Calculations on K2InScS4 (space group P-3m1) with r2SCAN meta-GGA yield an energy of formation of -1.6 eV/atom.
Calculations on Ba2Cd3AuGe4 (space group C222) with DFT (PBEsol) yield an energy of formation of -0.4 eV/atom.
Calculations on Sn3Se2Te (space group C2/c) with PET-MAD-S 1.6 (machine-learned potential) yield an energy of formation of -0.4 eV/atom.
With HSE06 hybrid DFT, we obtain for In2AlGaSe4 (space group P1) an energy of formation of -0.7 eV/atom.
With MACE-MPA-0 (machine-learned potential), we obtain for Li2PbGeS3Se (space group Cm) an energy of formation of -0.8 eV/atom.
Calculations on ordered Ba0.5Sr0.25Ca0.25Se (space group P2/m) with r2SCAN+D3(BJ) (remark: doubtful: it includes the strain energy of another functional's geometry) yield an energy of formation of -2.3 eV/atom.
Calculations on Co3Nb2O8 (space group P-1) with vdW-DF-cx (remark: doubtful: it includes the strain energy of another functional's geometry) yield an energy of formation of -2.0 eV/atom.
With MACE-MPA-0 (machine-learned potential), we obtain for Sc3Ir3Rh3Al2Ga (space group Imm2) an energy of formation of -1.0 eV/atom.
With optB88-vdW, we obtain for SrPbCu2O2S2 (space group P3m1) an energy of formation of -1.2 eV/atom.
With DFT (PBEsol), we obtain for ordered Mg0.75Cd0.25S (space group P-43m) an energy of formation of -1.2 eV/atom.
Calculations on Al4N2AsSb (space group Pmm2) with r2SCAN meta-GGA yield an energy of formation of -0.5 eV/atom.
With revTPSS, we obtain for ordered Mg0.25Hg0.25Zn0.5Te (space group P3m1) (remark: doubtful: it includes the strain energy of another functional's geometry) an energy of formation of -0.4 eV/atom.
Calculations on ordered MgSe0.5Te0.5 (space group R-3m) with optB88-vdW yield an energy of formation of -1.1 eV/atom.
Calculations on Ga3AlNAs3 (space group Pmm2) with HSE06 hybrid DFT yield an energy of formation of -0.3 eV/atom.
Calculations on ordered TiTa0.5Nb0.5C2 (space group P4mm) with DFT (PBEsol) yield an energy of formation of -0.8 eV/atom.
With DFT-LDA, we obtain for Hf2Sn (space group I4/mcm) an energy of formation of -0.3 eV/atom.
Calculations on Cr3MoRu2 (space group R-3m) with HSE06 hybrid DFT yield an energy of formation of 0.7 eV/atom.
Calculations on SrZn2Bi2 (space group P-3m1) with DFT (PBEsol) yield an energy of formation of -0.3 eV/atom.
Calculations on CuHg2AlSe3S (space group Cm) with DFT-LDA (remark: doubtful: it includes the strain energy of another functional's geometry) yield an energy of formation of -0.4 eV/atom.
Experiment gives NbCo3 (phase not stated) a formation enthalpy of -14.1 kcal/mol (298 K). Calculations on L12 NbCo3 (space group Pm-3m) with RPA@r2SCAN yield an energy of formation of -0.1 eV/atom.
With DFT-LDA, we obtain for AgAlSn (space group F-43m) an energy of formation of 0.0 eV/atom.
Calculations on FePtNi2 (space group P4/mmm) with SevenNet-0 (machine-learned potential) yield an energy of formation of -0.1 eV/atom.
Calculations on SrPb4SeS4 (space group Imm2) with DFT (PBEsol) yield an energy of formation of -0.9 eV/atom.
With PET-OMat-S (machine-learned potential), we obtain for Zr2AgAl3 (space group R-3m) an energy of formation of -0.5 eV/atom.
With DFT (PBEsol), we obtain for Nb3Ru2Cu (space group P4/mmm) an energy of formation of -0.1 eV/atom.
Calculations on InBNAs (space group R3m) with HSE06 hybrid DFT (remark: doubtful: it includes the strain energy of another functional's geometry) yield an energy of formation of 0.3 eV/atom.
Calculations on Ta2FeCoPt4 (space group Cmmm) with DFT-LDA (remark: doubtful: it includes the strain energy of another functional's geometry) yield an energy of formation of -0.6 eV/atom.
Calculations on YIn2Te2S2 (space group Cm) with BEEF-vdW (remark: doubtful: it includes the strain energy of another functional's geometry) yield an energy of formation of -0.8 eV/atom.
Calculations on Hf2C (space group Fd-3m) with PET-OMAD-S (machine-learned potential) yield an energy of formation of -0.7 eV/atom.
Calculations on ordered Sn0.5Ge0.5S2 (space group I-4) with r2SCAN meta-GGA yield an energy of formation of -0.4 eV/atom.
With HSE06 hybrid DFT, we obtain for Li2TlAsO4 (space group I-42m) an energy of formation of -1.6 eV/atom.
Calculations on LiRuBi2O6 (space group R3) with r2SCAN meta-GGA (remark: not the ground state) yield an energy of formation of -1.4 eV/atom.